DFT results

r2SCAN+rVV10 gives Sr4PtO6 in R-3c a formation energy from the elements of -2.55 eV atom⁻¹. r²SCAN gives Y₅Ge₂O₁₂ in C2/m, #12 a formation energy from the elements of -3.15 eV atom⁻¹. rev-vdW-DF2 gives Ba₅YO₆ in C2/m, #12 a formation energy from the elements of -2.83 eV atom⁻¹. r²SCAN predicts that Sc3Rh4Cu in R-3m has a formation energy from the elements of -0.84 eV atom⁻¹. r²SCAN predicts that Mn₅Ga₂Si in Cmcm, #63 has a formation energy from the elements of -0.23 eV atom⁻¹. r2SCAN+rVV10 predicts that Tl₂BiSbTe₄ in P2/m, #10 has a formation energy from the elements of -0.29 eV atom⁻¹. vdW-DF-cx gives Th2C in R-3m a formation energy from the elements of -0.24 eV atom⁻¹. r²SCAN predicts that FeAl₅ in I4/mcm, #140 has a formation energy from the elements of -0.10 eV atom⁻¹. r²SCAN gives half-Heusler LuAuSn a formation energy from the elements of -0.88 eV atom⁻¹. HSE06+D3 gives GeTeSe in P2₁/m, #11 a formation energy from the elements of -0.11 eV atom⁻¹. HSE06+D3 predicts that (CS₂)(S₁₂) in R3̄m, #166 has a formation energy from the elements of 0.08 eV atom⁻¹. r2SCAN+rVV10 predicts that Th₃SiBi₂ in Fddd, #70 has a formation energy from the elements of -0.81 eV atom⁻¹. r²SCAN predicts that CaC2-III in C2/m has a formation energy from the elements of -0.14 eV atom⁻¹. When CaC2 (α) is measured, the formation enthalpy is -62.8 kJ/mol (298 K). r²SCAN predicts that Sm₂RhCu in P2₁/m, #11 has a formation energy from the elements of -0.55 eV atom⁻¹. HSE06 predicts that AgCd2GaO4 in I-42m has a formation energy from the elements of -1.13 eV atom⁻¹. r2SCAN+U predicts that LiMnVF6 in P321 has a formation energy from the elements of -3.13 eV atom⁻¹. r²SCAN gives Li₂SnN₂ in P3̄m1, #164 a formation energy from the elements of -0.38 eV atom⁻¹. HSE06 predicts that Sr₃GeO₅ in I4cm, #108 has a formation energy from the elements of -2.58 eV atom⁻¹. r²SCAN predicts that ScTiN in Pmc21 has a formation energy from the elements of -1.29 eV atom⁻¹. HSE06 predicts that orthorhombic AgTaO3 in Cmcm has a formation energy from the elements of -2.09 eV atom⁻¹. r2SCAN+rVV10 predicts that CdIn₄P₄Se in R3m, #160 has a formation energy from the elements of -0.42 eV atom⁻¹. r2SCANh predicts that 2H-CuAlO2 in P63/mmc has a formation energy from the elements of -2.33 eV atom⁻¹. r2SCAN+rVV10 predicts that BaAuSn in Imm2 has a formation energy from the elements of -0.81 eV atom⁻¹. r²SCAN gives Sc3S4 in I4/mmm a formation energy from the elements of -2.17 eV atom⁻¹. r²SCAN predicts that CeCoGe₂ in Cmcm, #63 has a formation energy from the elements of -0.63 eV atom⁻¹. PBEsol gives Nb4O5 in P42/nmc a formation energy from the elements of -2.26 eV atom⁻¹. r²SCAN predicts that Y₂Co₂NiB₆ in Cmmm, #65 has a formation energy from the elements of -0.56 eV atom⁻¹. r²SCAN predicts that CaCu2O2 in I41/amd has a formation energy from the elements of -1.54 eV atom⁻¹. r²SCAN predicts that Zr2AsS in R3m has a formation energy from the elements of -1.43 eV atom⁻¹. r²SCAN gives Sr₅Ge₃ in I4/mcm, #140 a formation energy from the elements of -0.67 eV atom⁻¹. r2SCAN+U gives TiGe₂O₆ in C2/c, #15 a formation energy from the elements of -2.33 eV atom⁻¹. r²SCAN predicts that Zr₃Tc₂Ga in P3̄m1, #164 has a formation energy from the elements of -0.52 eV atom⁻¹.